## chalcopyrite CuBS2
DFT-HSE06 results
formation energy: -0.46 eV per atom

## LiAg2AsSe4 [I-42m]
r²SCAN+rVV10 results
formation energy: -0.31 eV per atom